cyclo[CH2CH2CH2CH2CH2CH2CHCH] adsorbed on Ir(100) by optB88-vdW//rev-vdW-DF2 (remark: the same calculation in rev-vdW-DF2 missed its lab check) -> adsorption energy (negative if bound) -2.03 eV, formation energy (against CH4(g) and H2(g)) 4.79 eV
HI(ads) on N(CH3)2-precovered Mo(110) with a N(CH3)2 areal density of 4.5 × 10^14 cm⁻², simulation cell of 1.12 nm² in the surface plane by RPBE//rev-vdW-DF2 (remark: the same calculation in rev-vdW-DF2 missed its lab check on clean surfaces; the layer rearranges into a higher form than its reference, and a lower one may exist) -> adsorption energy (negative if bound) 0.58 eV
CoCp(CO)2 adsorbed on Si(111), with one CH3 on each top Si atom, non-dissociative adsorption, θ = 0.87 nm⁻² by r²SCAN+rVV10 (remark: not checked against measurements) -> adsorption energy (negative if bound) -0.44 eV
CH3CH2OH(ads) on PF3-precovered Rh(111) with a PF3 areal density of 3.0 × 10^14 cm⁻², simulation cell of 1.01 nm² in the surface plane by RPBE//rev-vdW-DF2 (remark: the same calculation in rev-vdW-DF2 missed its lab check on clean surfaces) -> adsorption energy (negative if bound) 0.14 eV, change in adsorption energy from the clean surface (positive if weaker) 0.09 eV